First-principles data

Q: What does binary-encounter-Bethe (BEB) theory on G0W0 levels//ωB97X-D3(BJ) give for gaseous V(NEtMe)3 (name: tris(ethylmethylamido)vanadium) (remark: not checked against measurements)?
A: The total electron-impact ionization cross section at 8 eV is 0.222 Å², the total electron-impact ionization cross section at 10 eV is 1.47 Å², the total electron-impact ionization cross section at 12 eV is 2.97 Å², the total electron-impact ionization cross section at 15 eV is 7.02 Å², the total electron-impact ionization cross section at 20 eV is 15.8 Å² and the total electron-impact ionization cross section at 30 eV is 28.4 Å².

Task: estimate the DFT-PBEsol result for tetragonal (P42/nmc) Hf0.5Zr0.5O2 with Se on 1.56% of the anion sites (stress-free, one quasi-random Hf16Zr16O63Se cell) (remark: not checked against measurements; the tetragonal cell is distorted, and is tetragonal only on average).
Answer: shortest edge of the pseudocubic cell 5.092 Å, middle edge of the pseudocubic cell 5.111 Å and longest edge of the pseudocubic cell 5.227 Å

Q: What does r²SCAN-D4//ωB97X-D3(BJ) give for the product complex of the gas-phase abstraction Cu(acac)2 + O → Cu(CH3C(O)CHC(CH2)O)(acac) + OH (quartet; acac: acetylacetonate) (remark: not checked against measurements)?
A: The enthalpy at 298 K relative to the separated reactants is -98.3 kJ/mol.

Task: estimate the r²SCAN+rVV10//rev-vdW-DF2 result for the reaction (CH3)3CNH2* → CH3C(CH2)(CH3)NH2* + H* on Rh(111) precovered with 1.9 (MeCp) per nm² (1.57 nm² cell) (remark: the same calculation in rev-vdW-DF2 missed its lab check on clean surfaces' barriers; the slab's lower magnetic state isn't used; the clean surface's cell may differ in width).
Answer: energy of the transition state less that on the clean surface, both relative to the gas 0.41 eV

Task: estimate the DFT-r2SCAN result for an O atom (bonded to 2 In and 1 Zn; 2.95 Å from the defect) at an O vacancy (charge +2; the missing O was bonded to 2 In and 1 Zn; nearest metals Zn at 2.3 Å, In at 2.3 Å, In at 2.8 Å, In at 3.1 Å and In at 3.2 Å) in amorphous phase of In-Ga-Zn-O with 2:1:3 cation stoichiometry (remark: not checked against measurements; a learned potential made the glass; without the cell's charged background, about 0.2 eV higher per unit of positive charge; with the core hole its sign may differ).
Answer: initial-state O 1s binding-energy shift (relative to its element's mean in the defect-free film) -0.15 eV and initial-state O 1s binding-energy shift (relative to the same atom without the defect) 0.02 eV

Task: estimate the DFT-HSE06 result for the point defect Pt_In in InAl3P4 (P-43m, No. 215) (alloy with ordered site occupancies).
Answer: distance from the Pt atom to its nearest neighbour, P (charge +2) 2.32 Å, displacement of the Pt atom from the lattice site (charge +2) 0.06 Å, distance from the Pt atom to its nearest neighbour, P (charge +1) 2.33 Å, displacement of the Pt atom from the lattice site (charge +1) 0.14 Å, distance from the Pt atom to its nearest neighbour, P (charge 0) 2.33 Å and displacement of the Pt atom from the lattice site (charge 0) 0.18 Å

Task: estimate the DFT-r2SCAN result for the (Cu_Ga–Li_i) defect complex in ZB gallium(III) arsenide (charge -1, atom: Li with 1 Cu at 2.38 Å, 3 Ga at 2.64 Å and 6 As at 2.69 to 2.91 Å, part of the defect).
Answer: Bader charge of Li (ground state) 0.84 e

Q: What does r²SCAN on r²SCAN+rVV10 geometries give for the reaction La-O + HBr → La-Br + H-O of one molecule with one La-O bond in non-crystalline LaAlO3 (attack at the La of one LaO8 unit, on a typical 2.36 Å bond whose leaving O is shared by 4 La at 106°, 106° and 112° to it) (remark: the same calculation in r2SCAN+rVV10 missed its lab check on reaction energies; a learned potential made the glass; other bonds change too; the search is unsure in glasses with a metal; the molecule falls apart with no barrier; the attacked bond doesn't fully break; includes a lasting rearrangement of the glass)?
A: The reaction energy (from the free gas and the empty glass, negative if favourable) is 1.25 eV.

Task: estimate the DFT-r2SCAN result for the point defect Au_i in inverse spinel zinc orthostannate (P4_122, No. 91) (remark: the spin is unsure; a lower state may be missing).
Answer: unpaired electrons (charge +1) 0.0

Q: What does DFT-HSE06 give for the point defect Cr_Si in disilicon dinitride oxide (Cmc2_1, No. 36) (total spin moment of 3 μB in the -3 charge state and 4 μB in the -4 charge state) (remark: one charge is never the lowest (negative U); the same atoms are lower as another defect; the spin is unsure; an unsure charge correction)?
A: The mass-weighted displacement ΔQ between the charge states (-3/-4) is 1.63 amu^½ Å and the largest displacement of an atom between the charge states (-3/-4) is 0.14 Å.

Task: estimate the LAK on r²SCAN geometries result for GaAlAs2 (P-4m2) with Cd on 12.5% of the Al sites (1.4×10²¹ cm⁻³) (ordered alloy, periodic array of neutral dopants, at the undoped r2SCAN lattice, no spin-orbit coupling) (remark: not checked against measurements; the mass is rough, as the band is strongly mixed).
Answer: band velocity relative to the undoped band's (corrected for the array's band folding, at the Fermi surface) 0.95

Task: estimate the DFT-r2SCAN result for an O vacancy with 2 La in place of 2 Hf beside it near the interface of orthorhombic HfO2(100) on amorphous SiO2 (0.7 Å into the orthorhombic HfO2 from interface 1) (remark: one site in one model; one charge is only metastable; includes a wider rearrangement of the stack; the same calculation in HSE06 missed its lab check).
Answer: transition level above valence band of orthorhombic HfO2 (0/-1) 5.09 eV

Task: estimate the DFT-r2SCAN result for (10-10) cleavage through a layer of substitutional C on N sites in aluminum nitride (P6_3mc, No. 186) (wurtzite-type, 1 C per 4 planar primitive cells (1.62 at./nm²), electrically neutral cell, fracture through the 1.79 Å gap between atomic planes, Al and N in the outermost layer of each face).
Answer: traction (at a rigid opening of 0.25 Å) 37.9 GPa, traction (at a rigid opening of 0.45 Å) 43.9 GPa, traction (at a rigid opening of 0.65 Å) 41.1 GPa, traction (at a rigid opening of 0.9 Å) 33.6 GPa, traction (at a rigid opening of 1.4 Å) 18.7 GPa and traction (at a rigid opening of 2.2 Å) 5.93 GPa

Task: estimate the r²SCAN+rVV10//rev-vdW-DF2 result for *CH3CH2I → *C2H5 + *I on Mo(110) predosed with iodine to 5.3 atoms nm⁻² (lateral cell area: 1.12 nm²) (remark: the same calculation in rev-vdW-DF2 missed its lab check on clean surfaces' barriers; the layer rearranges into a higher form than its reference, and a lower one may exist).
Answer: reverse activation barrier from the separately adsorbed products 1.86 eV

Task: estimate the DFT-HSE06 result for Be on C's site in 4H-SiC (P63mc) (4H polytype, charge +3, spin 1/2, on the quasi-cubic site of C, about C1 symmetry, nucleus: C with 4 Si at 1.85 to 1.89 Å, 1.85 Å from the atom with the most spin).
Answer: principal ¹³C hyperfine value (smallest in size) 14.9 MHz, principal ¹³C hyperfine value (middle in size) 15.4 MHz, principal ¹³C hyperfine value (largest in size) 27.5 MHz and core-polarization part of the isotropic ¹³C hyperfine coupling -3.71 MHz

Q: What does LAK with a full core hole on r²SCAN geometries give for an O atom (of a hydroxyl; neighbours In at 2.17 Å (which has 6 O), In at 2.21 Å (5 O), In at 2.38 Å (6 O); H at 0.971 Å; 0.97 Å from the defect) at interstitial H (charge +1; as a hydroxyl; nearest metals In at 2.7 Å, In at 2.7 Å, In at 2.7 Å, In at 3.2 Å and In at 3.8 Å) in amorphous In2O3 (a-In2O3) (broadened by 1 eV, energy scale aligned to the experimental peak of ZnO) (remark: not checked against measurements; a learned potential made the glass; the structure isn't a minimum in HSE06)?
A: The peak cross-section of the O K-edge absorption (1st of 3 peaks) is 1.53 Mb, the peak cross-section of the O K-edge absorption (2nd of 3 peaks) is 0.84 Mb and the peak cross-section of the O K-edge absorption (3rd of 3 peaks) is 0.54 Mb.

Task: estimate the TASK result for N replacing O near the interface of SiO2 on the polar Al0.25Ga0.75N surfaces (depth 5.5 Å in a-SiO2 from interface 2 with the N face (000-1) of Al0.25Ga0.75N, site with 2 Si neighbours) (remark: one site in one model; its depth differs with its charge; the same calculation in HSE06 missed its lab check).
Answer: effective correlation energy U (charge 0) 0.74 eV

Task: estimate the HSE06-D3(BJ)//r²SCAN+rVV10 result for the reaction O-Al(iBu)2* + H → O-Al(iBu)* + isobutane (ligand's removal by a hydrogen atom; following O-H* + Al(iBu)3 → O-Al(iBu)2* + isobutane; the grafted Al is bonded to one O and one OH of the surface) on α-cristobalite SiO2(101) with a single-silanol surface concentration of 4.9 × 10¹⁴ cm⁻² (lateral cell size 1.63 nm²).
Answer: computed gap of the thin slab with its surface states (before the step) 5.10 eV, highest occupied level of the slab (before the step, relative to vacuum) -6.52 eV, lowest unoccupied level of the slab (before the step, relative to vacuum) -1.42 eV, computed gap of the thin slab with its surface states (at the transition state) 1.71 eV, computed gap of the thin slab with its surface states (after the step, with any gaseous product gone) 2.44 eV and highest occupied level of the slab (after the step, with any gaseous product gone, relative to vacuum) -4.55 eV

Q: What does PBE0-D3(BJ)/SMD//B3LYP-D4 with no outer waters give for the aqueous speciation reaction [NbO(C2H3O2)(OH)2(H2O)2] + C2H4O2 = [NbO(C2H3O2)(C2H4O2)(OH)2(H2O)] + H2O (ligand, in any protonation state: acetate) (remark: not checked against measurements, and ωB97M-V/SMD's mean absolute error on binding constants is 9.3 log units)?
A: The log10 of the equilibrium constant at 25 °C is -1.5.

Task: estimate the r²SCAN on HSE06 geometries result for the (Cl_O–Ge_Al) defect complex in alpha-aluminum oxide (charge +1, spin 1/2, about C1 symmetry, nucleus: Al with 5 O at 1.77 to 2.02 Å and 1 Cl at 2.12 Å, 4.07 Å from the atom with the most spin) (remark: this charge is never the stable one).
Answer: quadrupole coupling eQVzz/h of ²⁷Al -5.20 MHz and net spin on the atom (in its Voronoi cell) 0.004 electrons

Task: estimate the harmonic transition-state theory on rev-vdW-DF2 result for the reaction Ru(acac)2(CO)2* + H* → Ru(acac)(CO)2* + Hacac* on Ru(0001) (Hacac: acetylacetone (enol), acac: acetylacetonate) (remark: this method missed its lab check on barriers; a ligand is bound by another atom than usual; a lower path, on which other bonds change too, may exist; an H atom lies under the surface at this top, so a lower path may exist; only an estimate, as no saddle converged).
Answer: log10 of the backward rate constant in s⁻¹ (300 °C, per site at unit coverages) -3.7

Q: What does ωB97M-V with measured sublimation enthalpies give for the reaction of Pt(PF3)4(g) with 2 O2(g) to give Pt(s) and 4 POF3(g) (remark: this method missed its lab check)?
A: The reaction enthalpy at 298 K is -10.14 eV.

Task: estimate the DFT-r2SCAN result for a Ga atom (bonded to 4 O at 1.81 to 1.92 Å) in amorphous Ga-Zn oxide (Ga:Zn = 2:1) (defect-free, quenched sample 7) (remark: such values missed their lab check; a learned potential made the glass).
Answer: quadrupole coupling C_Q of ⁷¹Ga -23.2 MHz and field-gradient asymmetry η 0.28

Q: What does DD-PBE0 on r²SCAN geometries give for an extra Ni atom in amorphous La2Hf2O7 (charge +1, Fermi level at mid-gap, mean over cells' lowest sites) (remark: not checked against measurements; a learned potential made the glass)?
A: The solution energy (against a free Ni atom) is -3.08 eV.